DFT results

Calculations on Si–C bond scission by water in the low-k SiOCH cluster model Si(OSiH3)3–CH3 under aqueous conditions (3 additional explicit water molecules, pure water, associative mechanism) with ωB97M-V/SMD//B3LYP-D4 (remark: this method missed its lab check; a structure keeps a stray imaginary mode) yield an electronic energy of the intermediate adduct with respect to the isolated reactants of 46.0 kJ/mol.